When lead cadmium tin selenide (PbCdSn2Se4) in C2/m ((010) in-plane biaxial strain of +3%, no out-of-plane cell relaxation) is calculated with HSE06, the mean distance to the nearest neighbour is 2.830 Å, the shortest distance from Pb to its first shell of neighbours is 3.085 Å and the longest distance from Pb to its first shell of neighbours is 3.173 Å.

When IrCdRbBr4Cl2 in C2 ((100) in-plane biaxial strain of +3.6%, no out-of-plane cell relaxation) is calculated with r2SCAN, the mean distance to the nearest neighbour is 2.578 Å, the shortest distance from Rb to its first shell of neighbours is 3.350 Å and the longest distance from Rb to its first shell of neighbours is 3.693 Å.

When Cl in R-3m is calculated with HSE06+D3, the mean distance to the nearest neighbour is 1.967 Å, the lattice constant a is 4.101 Å, the lattice constant c is 14.00 Å and the mean distance from the Cl site to its first shell of neighbours is 1.967 Å.

We ran HSE06 on monoclinic Cu2SiS3 (+3.6% [010]/[100] shear strain) and found that its mean distance to the nearest neighbour is 2.178 Å, its shortest distance from S to its first shell of neighbours is 2.087 Å and its longest distance from S to its first shell of neighbours is 2.401 Å.

We ran PBEsol on intermetallic CoMn3Ni4 in P4/mmm (uniaxial ε_[110] = +2.4%, ε⊥ = 0) (remark: not the ground state) and found that its mean distance to the nearest neighbour is 2.453 Å, its shortest distance from Mn to its first shell of neighbours is 2.453 Å and its longest distance from Mn to its first shell of neighbours is 2.511 Å.

When Ba3La in Cmmm (on the lattice of Ba3Sr) is calculated with r2SCAN, the mean distance to the nearest neighbour is 4.149 Å and the mean distance from the La site to its 8 nearest neighbours is 4.210 Å.

We ran r2SCAN on scandium sulfide (Sc2S3) in R-3c ((11-20) in-plane biaxial strain of +1.6%, no out-of-plane cell relaxation) and found that its mean distance to the nearest neighbour is 2.581 Å, its shortest distance from S to its first shell of neighbours is 2.579 Å and its longest distance from S to its first shell of neighbours is 2.647 Å.

We ran r2SCAN on calcium silicide (CaSi2) in P4332 (constrained to the BaSi2 lattice) and found that its mean distance to the nearest neighbour is 2.762 Å and its mean distance from the Ca site to its 8 nearest neighbours is 3.381 Å.

When CdPb4STe4 in R-3m ((0001) in-plane biaxial strain of +1.6%, no out-of-plane cell relaxation) is calculated with HSE06, the mean distance to the nearest neighbour is 3.151 Å, the shortest distance from Te to its first shell of neighbours is 3.097 Å and the longest distance from Te to its first shell of neighbours is 3.282 Å.

When intermetallic LuMo5 in P4/mmm (constrained to the LaMo5 lattice) is calculated with PBEsol, the mean distance to the nearest neighbour is 2.775 Å and the mean distance from the Lu site to its 12 nearest neighbours is 3.124 Å.

When titanium aluminum nitride (Ti3AlN) in P4/mbm (constrained to the Ti3GaN lattice) is calculated with PBEsol, the mean distance to the nearest neighbour is 2.173 Å and the mean distance from the Al site to its 12 nearest neighbours is 2.875 Å.

We ran HSE06 on lead tin mercury sulfide (Pb2Sn2HgS5) in Cm ((010) in-plane biaxial strain of +1.5%, no out-of-plane cell relaxation) and found that its mean distance to the nearest neighbour is 2.650 Å, its shortest distance from S to its first shell of neighbours is 2.364 Å and its longest distance from S to its first shell of neighbours is 3.281 Å.

When strontium lanthanum cobalt nitride (SrLaCo2N2) in P-4m2 (constrained to the SrLaRh2N2 lattice) is calculated with r2SCAN, the mean distance to the nearest neighbour is 2.162 Å and the mean distance from the Co site to its 2 nearest neighbours is 1.898 Å.

When stannite Cu2ZnGeSe4 in I-42m (+5.4% shear strain between [001] and [100]) is calculated with r2SCAN, the mean distance to the nearest neighbour is 2.397 Å, the shortest distance from Se to its first shell of neighbours is 2.385 Å and the longest distance from Se to its first shell of neighbours is 2.491 Å.

We ran r2SCAN on intermetallic La8AgAuAl2 in I4/mmm (+1.5% [100]/[001] shear strain) and found that its mean distance to the nearest neighbour is 3.234 Å, its shortest distance from Ag to its first shell of neighbours is 3.251 Å and its longest distance from Ag to its first shell of neighbours is 3.290 Å.

We ran PBEsol on intermetallic Cr2Zn in I4/mmm (constrained to the Cr2Al lattice) and found that its mean distance to the nearest neighbour is 2.424 Å and its mean distance from the Zn site to its 14 nearest neighbours is 2.714 Å.